Relaxed structures from a DFT study of Rh on Si's site in SiC (P63mc); 4H polytype, on the Si site with 4 C at 1.89 to 1.90 Å

They can include metastable forms, forms that only their symmetry keeps from distorting, and reference structures, such as a clean host or a free molecule. Many lattices were held, and may come from another functional. Learned potentials proposed many of the starting structures, and made any amorphous part.

A supercell with the defect (80 C, 1 Rh and 79 Si atoms, charge +1), relaxed in r2SCAN:
160
Lattice="-6.1558 10.6622 0 7.6948 -2.6655 -10.0772 -12.3116 -5.3311 0" pbc="T T T"
Si -0.004 -5.329 -10.072
Si 1.539 -2.659 -10.073
Si 4.619 -2.659 -10.075
Si -6.161 -0.007 -10.076
Si -3.077 -0.006 -10.071
Si 0.006 -0.004 -10.073
Si -4.642 2.65 -10.067
Si -7.703 2.662 -10.075
Si -1.512 2.651 -10.066
Si 1.548 2.663 -10.073
Si 0.006 5.333 -10.07
Si 3.078 5.33 -10.076
Si -3.076 5.361 -10.066
C -6.156 -5.331 -8.192
C -3.077 -5.331 -8.191
C -7.696 -2.665 -8.191
C -4.617 -2.664 -8.191
C -1.537 -2.664 -8.19
C 1.539 -2.664 -8.187
C 4.617 -2.665 -8.189
C -9.234 0 -8.188
C -6.158 0 -8.189
C -3.076 0 -8.188
C 0.001 0 -8.187
C 3.077 0.001 -8.19
C -10.773 2.664 -8.191
C -7.697 2.664 -8.189
C -4.618 2.665 -8.184
C -1.538 2.665 -8.183
C 1.54 2.665 -8.187
C -6.155 5.332 -8.188
C -3.077 5.334 -8.182
C 0.001 5.331 -8.186
Si -4.618 -6.223 -7.57
Si -6.16 -3.552 -7.57
Si -3.076 -3.552 -7.569
Si 0 -3.552 -7.557
Si -7.697 -0.889 -7.558
Si -4.618 -0.886 -7.566
Si -1.538 -0.889 -7.557
Si 1.539 -0.888 -7.556
Si 4.614 -0.888 -7.567
Si -9.236 1.776 -7.558
Si -6.161 1.775 -7.556
Si -3.078 1.775 -7.557
Si 0.004 1.775 -7.554
Si 3.078 1.777 -7.558
Si -7.694 4.44 -7.567
Si -4.618 4.444 -7.557
Si -1.537 4.444 -7.555
Si 1.54 4.442 -7.556
Si -3.078 7.114 -7.554
Si 0 7.109 -7.558
C -7.703 -6.224 -5.67
C -9.234 -3.554 -5.662
C -6.16 -3.552 -5.671
C -3.077 -3.551 -5.671
C -10.773 -0.888 -5.662
C -7.696 -0.889 -5.662
C -4.618 -0.879 -5.671
C -1.54 -0.889 -5.662
C 1.537 -0.888 -5.662
C -12.313 1.777 -5.663
C -9.235 1.777 -5.662
C -6.156 1.777 -5.663
C -3.079 1.778 -5.663
C -0.001 1.778 -5.662
C -10.773 4.439 -5.672
C -7.687 4.439 -5.67
C -4.617 4.443 -5.664
C -1.54 4.443 -5.663
C -6.157 7.109 -5.662
C -3.08 7.109 -5.66
Si -6.159 -5.333 -5.083
Si -4.619 -2.66 -5.084
Si -9.231 5.33 -5.084
Si -7.699 -2.664 -5.042
Si -1.536 -2.664 -5.041
Si -9.235 -0.001 -5.04
Si -6.159 0.002 -5.043
Si -3.075 0.003 -5.042
Si -0.001 0.001 -5.039
Si 3.074 0.002 -5.042
Si -10.773 2.661 -5.042
Si -7.695 2.663 -5.043
Si -4.616 2.666 -5.04
Si -1.539 2.667 -5.039
Si 1.538 2.667 -5.039
Si -6.151 5.333 -5.042
Si -3.077 5.331 -5.039
Si 0 5.33 -5.039
Si -4.617 7.998 -5.038
Si -1.539 7.993 -5.041
C -9.243 -5.334 -3.152
C -10.775 -2.666 -3.15
C -4.618 -2.573 -3.186
C -12.313 -0.002 -3.151
C -6.156 0.009 -3.153
C -3.076 0.009 -3.153
C -0.001 0 -3.151
C -13.856 2.659 -3.151
C -7.687 2.66 -3.154
C -4.615 2.666 -3.151
C -1.54 2.666 -3.152
C -12.388 5.286 -3.184
C -9.155 5.284 -3.185
C -6.145 5.328 -3.153
C -3.077 5.33 -3.152
C -4.615 7.996 -3.15
C -7.701 -2.663 -3.149
C -9.234 -0.001 -3.15
C -10.774 2.658 -3.15
C -7.689 7.999 -3.149
Si -10.779 -4.441 -2.518
Si -7.727 -4.429 -2.506
Si -12.313 -1.779 -2.519
Si -9.242 -1.775 -2.518
Si -6.186 -1.758 -2.503
Si -3.047 -1.756 -2.506
Si -13.851 0.88 -2.518
Si -10.774 0.878 -2.518
Si -7.698 0.885 -2.515
Si -4.614 0.892 -2.516
Si -1.534 0.894 -2.518
Si -12.314 3.517 -2.505
Si -9.233 3.516 -2.505
Si -15.391 3.552 -2.516
Si -6.15 3.553 -2.516
Si -3.076 3.553 -2.519
Rh -10.768 6.222 -2.541
Si -7.659 6.234 -2.505
Si -4.608 6.221 -2.517
Si -6.147 8.889 -2.517
C -10.774 -4.443 -0.625
C -12.311 -1.777 -0.625
C -9.233 -1.777 -0.624
C -6.158 -1.772 -0.62
C -13.85 0.886 -0.625
C -10.771 0.887 -0.624
C -7.694 0.888 -0.624
C -4.616 0.889 -0.623
C -1.537 0.89 -0.625
C -12.313 3.547 -0.62
C -9.23 3.548 -0.62
C -15.389 3.553 -0.624
C -6.154 3.553 -0.623
C -3.077 3.553 -0.625
C -13.857 6.219 -0.621
C -7.686 6.219 -0.62
C -4.614 6.219 -0.624
C -9.228 8.889 -0.621
C -6.154 8.885 -0.624
C -10.772 6.22 -0.54
Si -10.774 -2.666 -0.003
Si -12.312 -0.002 -0.003
Si -9.233 0 0
Si -0.001 -0.001 -0.001
Si -4.615 2.666 0
Si -1.538 2.667 -0.004
Si -3.078 5.329 -0.002

A supercell with the defect (80 C, 1 Rh and 80 Si atoms, charge -1), relaxed in r2SCAN:
161
Lattice="-6.1558 10.6622 0 7.6948 -2.6655 -10.0772 -12.3116 -5.3311 0" pbc="T T T"
Si -0.004 -5.333 -10.074
Si -4.619 -2.659 -10.07
Si -1.535 -2.653 -10.071
Si 4.601 -2.669 -10.072
Si -6.15 -0.005 -10.07
Si -3.077 0 -10.076
Si -4.603 2.664 -10.068
Si -3.08 5.329 -10.074
Si -0.009 5.32 -10.072
Rh -9.256 3.547 -8.792
C -6.189 -5.313 -8.195
C -7.692 -2.663 -8.191
C 1.527 -2.658 -8.191
C 4.572 -2.675 -8.187
C -4.625 -2.641 -8.183
C -1.53 -2.628 -8.185
C -9.233 -0.034 -8.195
C -6.137 -0.016 -8.183
C -3.075 0.002 -8.188
C 0.005 0.012 -8.195
C 3.072 0.003 -8.194
C -4.578 2.659 -8.181
C -1.532 2.654 -8.192
C 1.542 2.664 -8.195
C -3.078 5.327 -8.186
C -0.028 5.298 -8.187
C -6.123 5.352 -8.19
C -3.059 -5.14 -8.121
C -10.949 2.56 -8.116
C -7.524 2.588 -8.121
Si -6.155 -3.543 -7.56
Si -0.008 -3.538 -7.559
Si -7.685 -0.891 -7.56
Si -4.616 -0.888 -7.556
Si -1.532 -0.871 -7.564
Si 1.536 -0.884 -7.568
Si 4.604 -0.897 -7.566
Si -3.06 1.772 -7.558
Si 0.007 1.781 -7.567
Si 3.081 1.78 -7.568
Si -4.608 4.435 -7.556
Si -1.549 4.423 -7.559
Si 1.528 4.44 -7.566
Si -3.103 7.106 -7.559
Si -4.698 -6.178 -7.491
Si -3.078 -3.486 -7.534
Si -9.24 1.689 -7.492
Si -6.098 1.748 -7.532
Si -7.619 4.489 -7.494
Si -0.072 7.068 -7.534
C -7.692 -6.226 -5.674
C -9.232 -3.552 -5.677
C -6.155 -3.553 -5.662
C -10.776 -0.879 -5.674
C -7.694 -0.885 -5.662
C -4.618 -0.887 -5.659
C -1.542 -0.883 -5.674
C 1.537 -0.888 -5.676
C -3.072 1.774 -5.662
C 0.002 1.781 -5.676
C -4.62 4.44 -5.657
C -1.547 4.436 -5.664
C -6.164 7.111 -5.662
C -3.091 7.105 -5.664
C -3.081 -3.523 -5.64
C -12.346 1.76 -5.642
C -9.236 1.77 -5.625
C -6.13 1.764 -5.638
C -10.782 4.448 -5.625
C -7.687 4.449 -5.624
Si -0.007 0.001 -5.06
Si 3.085 -0.003 -5.062
Si 1.541 2.677 -5.061
Si -6.163 -5.329 -5.027
Si -7.694 -2.664 -5.047
Si -4.619 -2.658 -5.028
Si -1.543 -2.656 -5.035
Si -9.235 -0.004 -5.028
Si -6.151 -0.002 -5.028
Si -3.079 -0.001 -5.042
Si -10.791 2.657 -5.043
Si -7.681 2.66 -5.041
Si -4.608 2.662 -5.029
Si -1.537 2.663 -5.044
Si -9.235 5.348 -5.041
Si -6.151 5.336 -5.024
Si -3.081 5.33 -5.038
Si -0.009 5.327 -5.035
Si -4.623 7.999 -5.046
Si -1.551 7.992 -5.034
C -9.222 -5.337 -3.191
C -10.772 -2.652 -3.191
C -7.694 -2.665 -3.16
C -12.313 -0.003 -3.15
C -3.083 -0.003 -3.155
C -0.012 -0.006 -3.19
C -13.854 2.666 -3.15
C -1.539 2.665 -3.16
C -4.618 7.996 -3.161
C -4.623 -2.665 -3.141
C -9.234 -0.001 -3.147
C -6.158 -0.005 -3.142
C -10.778 2.662 -3.148
C -7.69 2.665 -3.147
C -4.611 2.666 -3.142
C -12.313 5.331 -3.146
C -9.234 5.334 -3.148
C -6.15 5.335 -3.141
C -3.077 5.331 -3.15
C -7.696 7.998 -3.15
Si -10.772 -4.442 -2.596
Si -7.695 -4.44 -2.531
Si -12.311 -1.78 -2.533
Si -9.231 -1.778 -2.532
Si -6.159 -1.779 -2.512
Si -3.079 -1.778 -2.518
Si -13.848 0.889 -2.518
Si -10.774 0.886 -2.517
Si -7.695 0.89 -2.517
Si -4.618 0.887 -2.517
Si -1.542 0.888 -2.536
Si -15.391 3.554 -2.533
Si -12.314 3.553 -2.517
Si -9.234 3.553 -2.525
Si -6.153 3.555 -2.517
Si -3.073 3.554 -2.516
Si -10.772 6.219 -2.515
Si -7.695 6.22 -2.518
Si -4.613 6.223 -2.516
Si -6.155 8.884 -2.534
C -10.761 -4.437 -0.822
C -12.327 -1.757 -0.644
C -9.21 -1.753 -0.643
C -6.157 -1.778 -0.62
C -13.847 0.89 -0.625
C -10.773 0.889 -0.622
C -7.693 0.897 -0.625
C -4.626 0.888 -0.625
C -1.573 0.892 -0.646
C -15.379 3.53 -0.643
C -12.309 3.554 -0.622
C -9.233 3.552 -0.628
C -6.152 3.558 -0.625
C -3.073 3.555 -0.624
C -13.817 6.227 -0.641
C -10.764 6.218 -0.622
C -7.695 6.213 -0.625
C -4.612 6.224 -0.624
C -9.237 8.883 -0.623
C -6.167 8.854 -0.644
Si -10.768 -2.586 -0.059
Si -0.075 -0.043 -0.059
Si -15.319 5.296 -0.058
Si -13.842 -2.671 -0.001
Si -15.385 0.002 -0.001
Si -6.162 0 0
Si -16.927 2.676 -0.001
Si -7.691 2.671 -0.004
Si -4.615 2.666 -0.003
Si -9.23 5.326 -0.002
Si -6.151 5.334 -0.003
